DFT results

* InGaZnO4 with an amorphous structure, O atom (bonded to 2 In and 1 Ga; 3.49 Å from the defect) at an O vacancy (charge +2; the missing O was bonded to 2 In and 2 Zn; nearest metals Zn at 2.1 Å, In at 2.3 Å, In at 2.4 Å, Zn at 2.6 Å and Ga at 3.2 Å): r2SCAN meta-GGA (remark: not checked against measurements; a learned potential made the glass; without the cell's charged background, about 0.2 eV higher per unit of positive charge; with the core hole its sign may differ) initial-state O 1s core-level shift (CLS) from the mean O binding energy in the defect-free film -0.19 eV, O 1s binding energy shift in the initial-state approximation, relative to the same atom without the defect 0.30 eV